Compound & Space group & System & Theory & Remark & Result \\
\hline
NaCl-type yttrium bismuthide(001) surface & - & slab thickness = 12.5 Å & DFT (PBEsol) & - & D(E) averaged from about 0.2 eV below to about 0.2 eV above E_F 0.141 states/eV per atom \\
TaMoS4 & Pmmn & sheet, 2 layers & r2SCAN+rVV10 & - & D(E) averaged from about 0.2 eV below to about 0.2 eV above E_F 0.372 states/eV per atom \\
L12 InLa3 & Pm-3m & - & DFT (PBEsol) & - & D(E) averaged from about 0.2 eV below to about 0.2 eV above E_F 1.374 states/eV per atom; avg. Fermi velocity v_F 2.884 10⁵ m/s \\
Ni2GeSi & P21/m & (001) surface, 5.7 Å film & rev-vdW-DF2 & - & D(E) averaged from about 0.2 eV below to about 0.2 eV above E_F 0.482 states/eV per atom \\
TiNbSi2 & Immm & (010) surface, 4.5 Å film & DFT (PBEsol) & - & D(E) averaged from about 0.2 eV below to about 0.2 eV above E_F 0.581 states/eV per atom \\
Cu2Ni & - & (010) film, t ≈ 11 Å, outermost Cu atoms replaced with Al & WC & - & D(E) averaged from about 0.2 eV below to about 0.2 eV above E_F 0.550 states/eV per atom \\
lautite (CuAsS) & Pnma & (001) surface, 5.4 Å film & DFT (PBEsol) & - & D(E) averaged from about 0.2 eV below to about 0.2 eV above E_F 0.303 states/eV per atom \\
As2CrMn & - & (010) film, thickness: approx. 12 Å, indexing: ordered cell, substitution: Mo for outermost Cr & DFT (PBEsol) & - & D(E) averaged from about 0.2 eV below to about 0.2 eV above E_F 0.780 states/eV per atom; spin polarization near the Fermi level 11.37 % \\
trigonal CrFe2 & P-3m1 & - & DFT (r2SCAN) & doubtful & D(E) averaged from about 0.2 eV below to about 0.2 eV above E_F 0.754 states/eV per atom; avg. Fermi velocity v_F 3.724 10⁵ m/s; spin polarization near the Fermi level 34.95 %; maximum site-projected spin moment 2.419 μ_B \\
orthorhombic MoSi6W2(001) surface & Fmmm & slab thickness = 13.7 Å & DFT (PBEsol) & - & D(E) averaged from about 0.2 eV below to about 0.2 eV above E_F 0.426 states/eV per atom \\
tetragonal Cu3Ni2(110) surface & I4/mmm & slab thickness = 7.0 Å & DFT (PBE) & doubtful & D(E) averaged from about 0.2 eV below to about 0.2 eV above E_F 1.021 states/eV per atom \\
C16 Zr2Ni & I4/mcm & (101) surface, 10.0 Å film & DFT-LDA & - & D(E) averaged from about 0.2 eV below to about 0.2 eV above E_F 1.174 states/eV per atom \\